Calculations on BaNiO₆SbSr in F-43m (-1% isotropic strain within the (001) plane) with SCAN+rVV10 yield a density of states within about 0.2 eV of the Fermi energy of 0.163 states/eV per atom. Calculations on Nb2MoRu in P4/mmm with SCAN+rVV10 yield a density of states within about 0.2 eV of the Fermi energy of 0.401 states/eV per atom. Calculations on CoPtRuTa in Pmmm with HSE06 yield a density of states within about 0.2 eV of the Fermi energy of 0.240 states/eV per atom and a mean Fermi velocity ⟨v_F⟩ of 6.878 10⁵ m/s. With r²SCAN, we obtain for Al₃CoCu₂LiScTa in Pm (+1.6% isotropic strain within the (001) plane) a density of states within about 0.2 eV of the Fermi energy of 0.654 states/eV per atom, a strain energy E_s of 3.267 meV atom⁻¹ and an average in-plane stress (σ_xx + σ_yy)/2 (tensile > 0) of 2.043 GPa. With optB88-vdW, we obtain for Ni8Si in I4/mmm a density of states within about 0.2 eV of the Fermi energy of 1.242 states/eV per atom, a spin polarisation of the electronic states near the Fermi level of -41.76 % and a largest local magnetic moment (spin contribution) of 0.314 μ_B. Calculations on Mo₄Ru₃ in I4/mmm (cell parameters taken from W₃Mo₄) with r²SCAN yield a density of states within about 0.2 eV of the Fermi energy of 1.151 states/eV per atom, a G_Hill of 57.78 GPa, a Young's modulus E in the Hill approximation of 158.3 GPa, an elastic modulus C11 of 275.6 GPa, an elastic modulus C12 of 223.1 GPa and an elastic modulus C13 of 159.6 GPa. With HSE06, we obtain for TiW₂ in Cmcm (cell parameters taken from W₂Mo) a density of states within about 0.2 eV of the Fermi energy of 0.701 states/eV per atom. Calculations on Ge₂MoNi₃Si₂ in Amm2 with MS2 yield a density of states within about 0.2 eV of the Fermi energy of 0.560 states/eV per atom. Calculations on CmPt₂ in Fd-3m with LDA yield a density of states within about 0.2 eV of the Fermi energy of 0.537 states/eV per atom, a spin polarisation of the electronic states near the Fermi level of -16.93 % and a largest local magnetic moment (spin contribution) of 6.626 μ_B. With HSE06, we obtain for Bi₂PSc₃ in P-3m1 a density of states within about 0.2 eV of the Fermi energy of 0.192 states/eV per atom. With PBEsol+SOC, we obtain for AgCo₄Ru₅ in P4/mmm a density of states within about 0.2 eV of the Fermi energy of 1.308 states/eV per atom, a largest local magnetic moment (spin contribution) of 0.762 μ_B and a maximum on-site orbital magnetic moment (absolute value) of 0.024 μ_B. Calculations on Cu2CrSiSe4 in I-42m with LDA yield a density of states within about 0.2 eV of the Fermi energy of 0.316 states/eV per atom, a spin polarisation of the electronic states near the Fermi level of 100 % and a largest local magnetic moment (spin contribution) of 3.965 μ_B. With LDA, we obtain for VW2Se6 in P-31m (remark: doubtful) a density of states within about 0.2 eV of the Fermi energy of 0.355 states/eV per atom. With HSE06, we obtain for CaIPZr in R3m (remark: doubtful: the average over energy may be far from the value at the Fermi level itself, and can even change the other way) a density of states within about 0.2 eV of the Fermi energy of 0.214 states/eV per atom. Calculations on Ag₅Sc in C2/m (+2% (010) biaxial strain, out-of-plane dimension fixed) with SG4 yield a density of states within about 0.2 eV of the Fermi energy of 0.495 states/eV per atom. With HSE06, we obtain for CFeGaLa₂ in P4/mmm (cell parameters taken from Sc₂FeGaC) a density of states within about 0.2 eV of the Fermi energy of 0.578 states/eV per atom, a spin polarisation of the electronic states near the Fermi level of 13.52 % and a largest local magnetic moment (spin contribution) of 2.102 μ_B. Calculations on Co₃Cr₂Sn₂ in R3m (-1% isotropic strain within the (0001) plane) with r²SCAN (remark: doubtful) yield a density of states within about 0.2 eV of the Fermi energy of 0.985 states/eV per atom, a spin polarisation of the electronic states near the Fermi level of 76.22 % and a largest local magnetic moment (spin contribution) of 3.037 μ_B. Calculations on Cu₃MoTi₃ in R3m with r²SCAN yield a density of states within about 0.2 eV of the Fermi energy of 0.844 states/eV per atom. Calculations on Al2GaN2As in I4mm with rMS-RPBEl yield a density of states within about 0.2 eV of the Fermi energy of 0.195 states/eV per atom. Calculations on Ta4FeCu3 in Pmmm with mBEEF yield a density of states within about 0.2 eV of the Fermi energy of 0.616 states/eV per atom, a spin polarisation of the electronic states near the Fermi level of 34.95 % and a largest local magnetic moment (spin contribution) of 1.705 μ_B. Calculations on Sc3Ni in Cmcm with PBEsol yield a density of states within about 0.2 eV of the Fermi energy of 1.550 states/eV per atom. With rev-vdW-DF2, we obtain for Ga₂S₂Te in R-3m (-3% isotropic strain within the (0001) plane) a density of states within about 0.2 eV of the Fermi energy of 0.281 states/eV per atom, a strain energy E_s of 19.56 meV atom⁻¹ and an average in-plane stress (σ_xx + σ_yy)/2 (tensile > 0) of -4.544 GPa. With AM05, we obtain for ordered TaW₀.₅Mo₀.₅N₂ in P3m1 (at p = 8 GPa) a density of states within about 0.2 eV of the Fermi energy of 0.297 states/eV per atom. With PBEsol, we obtain for TaMnPd2 in I4/mmm (remark: not the ground state) a density of states within about 0.2 eV of the Fermi energy of 0.649 states/eV per atom, a mean Fermi velocity ⟨v_F⟩ of 4.331 10⁵ m/s, a spin polarisation of the electronic states near the Fermi level of -44.26 %, a largest local magnetic moment (spin contribution) of 2.766 μ_B, a magnetocrystalline anisotropy energy per unit volume (positive values favor an easy axis) of -10.69 MJ/m³ and a m_L (most magnetic element) of -0.002 μ_B.